First-principles data

| compound | space group | system | functional | remark | mean outward shift of the defect site's first shell of neighbours [Å] | largest shift of a host atom [Å] |
|---|---|---|---|---|---|---|
| CaCu6Y2 | P6/mmm | V_{Cu}^{0} defect, periodic cell with 27 atoms | r²SCAN | - | -0.033 | 0.116 |
| GaInN2 | Amm2 | V_{N}^{0} defect (site 4 of 5), periodic cell with 32 atoms | r²SCAN | - | 0.003 | 0.286 |
| B6NbSc2 | P6/mmm | V_{Sc}^{0} defect, periodic cell with 27 atoms | r²SCAN | - | 0.004 | 0.036 |
| Ca2HgI4 | R-3m | neutral Hg vacancy, 28-atom cell | r²SCAN+rVV10 | - | -0.026 | 0.042 |
| HgSTe3Zn3 | P3m1 | V_{Zn}^{0} defect (next to 4 Te), periodic cell with 32 atoms | r²SCAN | - | -0.183 | 0.268 |
| BaCo2Ga3 | Cmcm | Ga_{Co}^{0} defect, periodic cell with 24 atoms | GGA-PBEsol | - | 0.074 | 0.191 |
| CuPdSn4 | Fmmm | Cu_{Sn}^{0} defect, periodic cell with 24 atoms | r²SCAN | - | -0.101 | 0.320 |
| Cs2F6Ir | Fm-3m | V_{Cs}^{0} defect, periodic cell with 36 atoms | r²SCAN | - | 0.085 | 0.094 |
| A15 V3Ge | Pm-3n | neutral Ge vacancy, 32-atom cell | r²SCAN | - | 0.005 | 0.021 |
| O3SrZr | C2/m | V_{Zr}^{0} defect, periodic cell with 40 atoms | GGA-PBEsol | - | 0.214 | 0.770 |
| Al3Pd | Pnma | V_{Pd}^{0} defect, periodic cell with 32 atoms | r²SCAN | - | -0.104 | 0.175 |
| AgAs2LiRa | I-4m2 | Ag_{Li}^{0} defect, periodic cell with 25 atoms | r²SCAN | - | 0.043 | 0.049 |
| Ni2InSn | Pmm2 | neutral Sn vacancy (site 2 of 3), 24-atom cell | r²SCAN | - | 0.044 | 0.068 |
| AgPd5Y2 | I4/mmm | Y_{Ag}^{0} defect, periodic cell with 32 atoms | r²SCAN | - | 0.057 | 0.150 |
| zinc-blende BrLi | - | V_{Li}^{0} defect, periodic cell with 54 atoms | r²SCAN | - | 0.063 | 0.063 |
| Mg2O6ScV | R3 | Vac_{Mg}^{0} defect (site 1 of 2), periodic cell with 40 atoms | r²SCAN | - | 0.130 | 0.239 |
| Zr3PdZn8 | Cm | neutral Zr vacancy (next to 3 Pd, 12 Zn and 1 Zr), 36-atom cell | r²SCAN | - | -0.007 | 0.170 |
| Cd2MgO8Zn5 | Pm | V_{Zn}^{0} defect (site 3 of 5), periodic cell with 32 atoms | r²SCAN | - | 0.195 | 0.255 |
| Cu7Pt5 | C2/m | V_{Pt}^{0} defect (site 2 of 3), periodic cell with 36 atoms | r²SCAN | - | -0.055 | 0.090 |
| Sr3Pd4Sb4 | Pmmm | neutral Sb-on-Pd antisite (site 2 of 3), 33-atom cell | r²SCAN | - | 0.280 | 0.299 |
| Cu2KP2Rb3 | Pm | V_{P}^{0} defect (8-fold site), periodic cell with 32 atoms | r²SCAN | - | -0.036 | 0.408 |
| NpSbTe | P4/nmm | Te_{Sb}^{0} defect, periodic cell with 24 atoms | GGA-PBEsol | - | 0.018 | 0.046 |
| AlGa5Sc2 | Pbam | Ga_{Al}^{0} defect, periodic cell with 32 atoms | r²SCAN | - | 0.008 | 0.030 |
| Ga2In4Se3Te3 | P3m1 | V_{Se}^{0} defect (site 3 of 3), periodic cell with 36 atoms | r²SCAN+D3(BJ) | - | -0.360 | 0.360 |
| ScMo2Fe9 | R-3m | neutral Sc-on-Mo antisite, 36-atom cell | GGA-PBEsol | - | 0.037 | 0.065 |
| Br3FrMn | P6_3/mmc | V_{Fr}^{0} defect, periodic cell with 30 atoms | r²SCAN | not the ground state | 0.040 | 0.061 |
| Ac2CoCuO6 | C2/m | V_{O}^{0} defect (site 1 of 2), periodic cell with 40 atoms | GGA-PBEsol | - | 0.008 | 0.204 |
| Ga4Pd6Y | P-6m2 | V_{Ga}^{0} defect (9-fold site), periodic cell with 33 atoms | r²SCAN | - | -0.086 | 0.139 |
| PtSi4TiZr2 | Pm | V_{Zr}^{0} defect (15-fold site), periodic cell with 32 atoms | r²SCAN | - | -0.037 | 0.308 |
| Pb8S4Se3Te | P-1 | neutral Te-on-S antisite (site 1 of 2), 32-atom cell | r²SCAN | - | 0.151 | 0.170 |
| MoSe8Ta2W | P-6m2 | Mo_{Se}^{0} defect (site 2 of 4), periodic cell with 36 atoms | r²SCAN+rVV10 | - | -0.285 | 0.303 |
| FeNi7 | P4/mmm | V_{Ni}^{0} defect (site 2 of 3), periodic cell with 32 atoms | r²SCAN | - | -0.023 | 0.071 |